First-principles data

[r2SCAN+rVV10] unsupported 5-cation-layer HfO2 (211) slab cleaved from the antipolar Pbca phase, Miller indices referred to a 10.0 × 5.2 × 5.0 Å cell, 8 H2O adsorbed per 89 Å² surface cell on each side (remark: not checked against measurements): effective coordination number in cation layer 1 from the surface, averaged over both faces = 6.8, effective coordination number in cation layer 2 from the surface, averaged over both faces = 6.8, effective coordination number in cation layer 3 from the surface, averaged over both faces = 6.9
[r2SCAN+rVV10] a free-standing (100) film of 8 cation layers cut from anatase (I41/amd) TiO2, in-plane lattice relaxed, with areas as cut, bare (remark: not checked against measurements): effective coordination number in cation layer 1 from the surface, averaged over both faces = 4.5, effective coordination number in cation layer 2 from the surface, averaged over both faces = 5.7, effective coordination number in cation layer 3 from the surface, averaged over both faces = 5.9, effective coordination number in cation layer 4 from the surface, averaged over both faces = 5.9
[r2SCAN+rVV10] freestanding (111)-oriented ZrO2 thin film 2 cation layers thick, cut from the ferroelectric orthorhombic Pca2_1 phase, P ∥ c, 4 H2O(ads) per face and 1 H⁺ transferred (+ face → − face) per 46 Å² cell (remark: not checked against measurements): effective co-ordination number of cation layer 1, counting inwards from the face with positive bound polarisation charge = 6.7, effective co-ordination number of cation layer 2, counting inwards from the face with positive bound polarisation charge = 6.6
[r2SCAN+rVV10] a free-standing (001) film of 6 cation layers cut from monoclinic (P21/c) Hf0.5Zr0.5O2, Hf and Zr in alternate planes, with 1 HF taken up on each face per 27 Å² cell (remark: not checked against measurements; sensitive to the arrangement of H): effective coordination number (ECN) in cation layer 1, counting from the face with higher E_vac = 6.2, effective coordination number (ECN) in cation layer 2, counting from the face with higher E_vac = 6.6, effective coordination number (ECN) in cation layer 3, counting from the face with higher E_vac = 6.7, effective coordination number (ECN) in cation layer 4, counting from the face with higher E_vac = 6.7, effective coordination number (ECN) in cation layer 5, counting from the face with higher E_vac = 6.6, effective coordination number (ECN) in cation layer 6, counting from the face with higher E_vac = 6.1
[r2SCAN+rVV10] unsupported w-GaN(11-20) film (P6_3mc, 11 cation layers), no adsorbates (remark: not checked against measurements): effective coordination number in cation layer 1 from the surface, averaged over both faces = 3.0, effective coordination number in cation layer 2 from the surface, averaged over both faces = 4.0, effective coordination number in cation layer 3 from the surface, averaged over both faces = 4.0, effective coordination number in cation layer 4 from the surface, averaged over both faces = 4.0, effective coordination number in cation layer 5 from the surface, averaged over both faces = 4.0, effective coordination number in cation layer 6 from the surface, averaged over both faces = 4.0
[r2SCAN+rVV10] unsupported w-AlN(0001) film (P6_3mc, 6 cation layers), no adsorbates (remark: not checked against measurements; it may have no barrier to the lower form; only metastable): effective co-ordination number of cation layer 1, counting inwards from the face with positive bound polarisation charge = 3.0, effective co-ordination number of cation layer 2, counting inwards from the face with positive bound polarisation charge = 3.9, effective co-ordination number of cation layer 3, counting inwards from the face with positive bound polarisation charge = 3.9, effective co-ordination number of cation layer 4, counting inwards from the face with positive bound polarisation charge = 3.9, effective co-ordination number of cation layer 5, counting inwards from the face with positive bound polarisation charge = 3.9, effective co-ordination number of cation layer 6, counting inwards from the face with positive bound polarisation charge = 3.8
[r2SCAN+rVV10] (-201)-cut slab of θ-Al2O3 (C2/m) with 6 cationic layers and vacuum on both sides, indexed with a = 11.8 Å, b = 2.9 Å, c = 5.6 Å, no adsorbates (remark: not checked against measurements): effective coordination number in cation layer 1 from the surface, averaged over both faces = 4.5, effective coordination number in cation layer 2 from the surface, averaged over both faces = 4.7, effective coordination number in cation layer 3 from the surface, averaged over both faces = 4.9